Simulation summary

1. gas-phase dissociative electron attachment e⁻ + BMeI2 → BI2⁻ + CH3: r²SCAN-D4//ωB97X-D3(BJ) (remark: not checked against measurements) reaction threshold energy from thermochemistry at 0 K 2.34 eV
2. chlorinated monoclinic HfO2(-111), with 9.2 Cl per nm², reaction Hf* + 4 Cl* + 2 CO(g) → Hf vacancy + HfCl4(CO)2(g) at a top Hf atom (originally bonded to 4 O and 3 Cl), 1.31 nm² cell: RPBE//r²SCAN+rVV10 (remark: not checked against measurements; includes the strain of a crowded layer; may include a rearrangement of the surface) ΔE$_{overall}$ per atom removed -2.47 eV
3. P42/nmc ZrO$_2$ containing 12.5 cation% Ta and compensating cation vacancies on 3.12% of the cation sites, fully relaxed Zr$_{27}$Ta$_4$O$_{64}$ supercell, one special quasi-random structure: HSE06 on r²SCAN+rVV10 geometries (remark: not checked against measurements) HOMO energy relative to the polar Pca2_1 phase, anion-aligned -0.05 eV, conduction band edge relative to that of the polar Pca21 phase, with levels aligned at the anions 0.16 eV
4. the reactant complex of the gas-phase oxidative addition PtCl2(CO) + CH3OH → PtH(CH3O)Cl2(CO), singlet: ωB97X-D3(BJ) entropy minus the summed entropies of the isolated reactants, all at 1 bar and 298 K -161.8 J/(mol K), Hirshfeld partial charge summed over the first reactant's atoms -0.21 e
5. Li adatom on substrate-free graphene with a V$_2$ (divacancy) defect: RPBE on r²SCAN+rVV10 geometries (remark: not checked against measurements) penetration barrier through the sheet from the landing site 1.51 eV
6. C-doped Σ3 (111)[1$\bar{1}$0] symmetric tilt grain boundary in bcc Nb, lowest-energy interstitial site, one solute atom per 0.76 nm²: r²SCAN (remark: this method missed its lab check; a lower structure of the clean boundary exists) solute binding energy relative to an interstitial site in bulk Nb, negative if bound -0.54 eV
7. gaseous MgH(OiPr), name: hydrido(isopropoxo)magnesium: binary-encounter-Bethe (BEB) theory on Hartree-Fock orbitals with an ωB97M-V threshold (remark: not checked against measurements) k$_{ion}$ (Maxwellian electrons, k$_{BT}$ = 2 eV) 4.2e-16 m³/s, k$_{ion}$ (Maxwellian electrons, k$_{BT}$ = 3 eV) 3.2e-15 m³/s, k$_{ion}$ (Maxwellian electrons, k$_{BT}$ = 5 eV) 1.9e-14 m³/s, k$_{ion}$ (Maxwellian electrons, k$_{BT}$ = 10 eV) 9.6e-14 m³/s
8. SiHCl$_3$ on fluorinated α-Al$_2$O$_3$(0001), bridging F density 15.3 × 10¹⁴ cm⁻², not dissociated, surface concentration 0.73E14 cm-2: r²SCAN+rVV10 net Bader charge of the adsorbate 0.02 e, adsorbate-induced shift of the vacuum level -0.18 eV
9. gas-phase dissociative ionization e⁻ + BCl3(PMe3) → BCl3 + PMe3⁺ + 2 e⁻: B2GP-PLYP-D3(BJ)//ωB97X-D3(BJ) (remark: not checked against measurements) reaction threshold energy from thermochemistry at 0 K 9.02 eV
10. silicon-doped HfO$_2$, antipolar orthorhombic phase (Pbca), dopant concentration 6.25% of cation sites, coherent with the (111) plane of the polar phase at -1% biaxial strain, in its own most stable orientation, one SQS supercell (Hf$_{30}$Si$_2$O$_{64}$): GGA-PBEsol (remark: not checked against measurements) pseudocubic lattice parameter, shortest axis 4.965 Å, intermediate pseudocubic lattice constant 5.014 Å, length of the longest pseudocubic cell edge 5.182 Å
11. the 180° domain wall on (31-40) in wurtzite InN, an IDB* with a kink every 3½ cells, whose step moves those kinks, at -4% biaxial strain across the polar axis: r²SCAN (remark: not checked against measurements; one structure has almost no gap) domain-wall energy 285.5 mJ/m², domain-wall migration barrier per unit area 155.4 mJ/m²
12. F interstitial in amorphous InGaZnO$_4$, site of a threefold-coordinated fluoride anion at charge -1, F–Zn distances of 2.07, 2.10 and 2.11 Å, Fermi energy at the conduction band edge, with respect to ½F$_2$: HSE (remark: a learned potential made the glass; not checked against measurements; one site in one model; includes a lasting rearrangement of the glass) defect formation energy E^f[X^q] for q = -1 -3.13 eV
13. monoclinic ZrO2 in P21/c, F on O's site next to a vacancy of O, charge 0, spin 1/2, on the O site with 4 Zr at a mean 2.21 Å and the O site with 3 Zr at a mean 2.09 Å, about C1 symmetry, nucleus: Zr with 7 O at 2.04 to 2.29 Å, 5.81 Å from the atom with the most spin: DD-PBE0 on HSE06 geometries (remark: hardly checked against measurements for such a metal; much of the isotropic part may be the PAW potential's error; the isotropic part is numerically unsure by about 3 MHz; the orbital term is left out, and may be large; the isotropic part lacks core polarization) a$_{iso}$(⁹¹Zr) -9.17 MHz
14. reaction cod* → cyclo[CCH2CH2CHCHCH2CH2CH]* + H* on Si-terminated IrSi(011) (axes b < a < c), cod: 1,5-cyclooctadiene: harmonic transition-state theory on r²SCAN+rVV10//rev-vdW-DF2 (remark: the same calculation in rev-vdW-DF2 missed its lab check on barriers) log10 of the rate constant of the forward reaction in s⁻¹ at 200 °C 3.7, log10 of the rate constant of the forward reaction in s⁻¹ at 300 °C 5.4, log10 of the rate constant of the forward reaction in s⁻¹ at 400 °C 6.6, lg(k$_{rev}$/s⁻¹) at 300 °C, site-normalised, unit coverages 7.0, log10 of the reactive uptake coefficient per gas-surface collision at T = 300 °C 0.0
15. monoclinic HfO2(010) between TiN(001) electrodes, O atom (bonded to 2 Hf at 1.95 to 1.97 Å with an angle of 108°; 2.7 Å from the defect's centre; 4.3 Å into the monoclinic HfO2(010) from the electrode's outer plane) at interstitial O (2.1 Å into the monoclinic HfO2(010) from the electrode's outer plane) in a stack: PBEsol ΔSCF on r²SCAN geometries (remark: atoms' shifts narrowly missed their lab check; one small model of the interface; the stack has a lower, rebuilt form; includes a wider rearrangement of the stack; atoms move off their sites; the oxide's binding energies are probably too high) O 1s core-level binding energy referenced to E$_F$ and calibrated against one experimental peak 530.18 eV
16. reaction Rh(acac)2* + O* → Rh(acac)* + CH3C(O)2CHC(CH3)O* on Rh(111), acac: acetylacetonate: rev-vdW-DF2 (remark: close to its periodic image, so may depend on the cell's size; DFT didn't follow the whole path) d(Rh–O) at the transition state for the bond being cleaved 3.20 Å, forming C-O bond distance at the TS 1.84 Å, abs(ν$_{imag}$) at the TS, rigid slab 303 cm^-1, Q$_{ads}$^TS (Bader, net) -1.28 e, zero-point energy correction to the forward activation energy -0.05 eV